Simulation summary

The (101) facet of ScNiGe (Pnma) was studied in PET-MAD, where its E_ads(CH₄, molecular) (MLIP energies and geometries) equals -0.41 eV and its co-adsorption energy of neighbouring CH₄ fragments from a machine-learning interatomic potential at its own optimised geometries equals -1.13 eV.